DFT results

When benzaldehyde adsorbed on bare α-MoO3(010) (0.77 intact molecules per nm²) is calculated with RPBE-D3//r2SCAN+rVV10, the adsorption energy, negative when adsorption is favourable is -0.37 eV.

When the gas-phase dissociative ionization e⁻ + SiHMe → SiH + CH3⁺ + 2 e⁻ is calculated with r2SCAN-D4//ωB97X-D3(BJ) (remark: not checked against measurements), the thermochemical threshold Eth(0 K) is 13.05 eV.

We ran r2SCAN+rVV10 on pseudomorphic osmium on the bare (100) face of cubic-phase TaN (remark: this method missed its lab check on wetting; depends on the slab's thickness, as the crystal is unstable; includes a change of the substrate itself; a soft, vacancy-free slab, unlike the real crystal; the slab's layers can slide, which moves energies by 0.2 eV) and found that its differential formation energy per atom of monolayer 1, unstrained bulk metal reference (wetting if negative) is 1.64 eV, its areal energy cost of depositing the first monolayer from the bulk metal (negative if favorable) is 2.73 J/m^2 and its Eb(1 ML) = (E_slab + N E_atom − EML/slab)/N is 6.92 eV.

When a surface O atom (bonded to 2 Hf, and to Mo of the adsorbate; level with the adsorbate-free surface's top heavy atom) beside intact adsorbed MoO2Cl2 on pristine monoclinic HfO2(001) (coverage 0.95 × 10¹⁴ cm⁻²) is calculated with r2SCAN ΔSCF on r2SCAN+rVV10 geometries (remark: its lab check passed, but had no case like this; the surface is metastable, as it has a lower form; partly dissociated, with a bond stretched by over 18%; at best metastable, as a reacted form is lower; a bond of the surface opens), the BE(O 1s) relative to E_vac of the surface prior to adsorption (single-line experimental calibration) is 535.38 eV, the ΔEB(O 1s) relative to the substrate line is -0.67 eV, the O 1s CLS in the initial-state approximation, relative to the substrate peak is -0.70 eV and the relaxation contribution to the O 1s chemical shift with respect to the substrate peak is 0.03 eV.

When a Ga atom (bonded to 4 O; 3.31 Å from the defect) at interstitial H (charge -1; as H on metal; nearest metals Ga at 1.5 Å, Ga at 2.7 Å, In at 2.8 Å, Ga at 3.0 Å and Ga at 3.0 Å) in amorphous oxide with a metal composition of In:Ga:Zn = 1:2:1 is calculated with r2SCAN (remark: such values missed their lab check; a learned potential made the glass; usually not the lowest form at this charge; includes a lasting rearrangement of the glass), the C_Q(⁷¹Ga) is 18.4 MHz and the electric field gradient asymmetry parameter is 0.88.

We ran RPBE ΔSCF on r2SCAN+rVV10 geometries on a surface Co atom (bonded to 9 Co, and to 2 F of the adsorbate; 0.2 Å above the adsorbate-free surface's top heavy atom; one of 2 alike) beside the adsorbed product of the step MoF6 → MoF5* + F* on pristine Co(0001) (coverage 1.19 × 10¹⁴ cm⁻²) (remark: its lab check passed, but had no case like this; the product may have lower forms; about the mean of a spin-split line) and found that its ΔEB(Co 2p3/2) relative to the substrate line is -0.25 eV.

We ran r2SCAN+rVV10 on monoclinic P21/c Hf0.5Zr0.5O2 co-doped with Mg (3.12%) and W (3.12%) on the cation sublattice (fully relaxed, single Hf15Zr15MgWO64 SQS) and found that its mass density is 7.952 g/cc and its effective phonon frequency of the polar modes is 344 cm^-1.

We ran HSE06 on an O vacancy with added NH near the interface of amorphous Al2O3 on amorphous InGaZn4O7 (0.2 Å into the amorphous Al2O3 from interface 1) (remark: one site in one model; a metastable level; the glass itself may hold the carrier; the passivant doesn't stay bonded at the defect; this method missed its lab check) and found that its Et − Ev (+2/+1), a-InGaZn4O7 is 0.98 eV, its Et − Ev (+1/0), a-InGaZn4O7 is 0.85 eV and its Et − Ev (-1/-2), a-InGaZn4O7 is 2.08 eV.

When the reaction O-[C3H9Si]* + Hf(OtBu)4 → O-Hf(OtBu)3* + [C3H9Si]OtBu (Hf(OtBu)4 = tetrakis(tert-butoxo)hafnium) at a full inhibitor layer of (dimethylamino)trimethylsilane (bound by SiMe3(NMe2) + H* → SiC3H9* + C2H7N; 2.8 per nm²), less one molecule per cell, on a-SiO2 (4.1 OH/nm²) (1.45 nm² supercell, gas pressure 10 Pa) is calculated with transition-state theory on rev-vdW-DF2//r2SCAN+rVV10 (remark: not checked against measurements; one patch of a glass that a learned potential made; the slab has a lower form; with estimated vibrations), the log k (base 10, k in s⁻¹) for the surface reaction from the adsorbed state at 250 °C is -19.8.

When an N atom (bonded to C and W) of intact adsorbed W(NtBu)2(NMe2)2 on clean (0001)-oriented α-Al2O3 surface (coverage 0.73 × 10¹⁴ cm⁻²) is calculated with r2SCAN ΔSCF on r2SCAN+rVV10 geometries (remark: its lab check passed, but had no case like this; less sure, as electrons probably drifted into a level that the hole pulls down), the BE(N 1s) relative to E_vac of the surface prior to adsorption (single-line experimental calibration) is 403.39 eV.

We ran r2SCAN on an O atom (bonded to 1 In and 3 Zn; 2.51 Å from the defect) at an O vacancy holding two H (charge +2; as one H on metal and a hydroxyl; the missing O was bonded to 1 In and 3 Zn; nearest metals Zn at 1.9 Å, Zn at 2.2 Å, In at 2.3 Å, Zn at 2.8 Å and Zn at 3.1 Å) in amorphous In-Zn oxide (In:Zn = 1:5) (remark: not checked against measurements; a learned potential made the glass; without the cell's charged background, about 0.2 eV higher per unit of positive charge; with the core hole its sign may differ) and found that its initial-state contribution to the O 1s binding energy shift from the average over O atoms in the defect-free film is 0.35 eV and its initial-state chemical shift of the O 1s XPS binding energy from the same atom's defect-free value is 0.28 eV.

When In vacancy with 3 added H atoms near the amorphous Al2O3/amorphous In3GaZn2O8 interface (2.3 angstroms inside the In3GaZn2O8 (amorphous) from interface 1) is calculated with TASK (remark: one site in one model; the glass itself may hold the carrier; the same calculation in HSE06 missed its lab check), the Et − Ev (+2/0), a-In3GaZn2O8 is 0.15 eV.